{"formula": "Sc3In3Sn2GeAl3", "sg": "#2", "xc": "PET-OMat-S (machine-learned potential)", "formation enthalpy [eV atom⁻¹]": -0.3}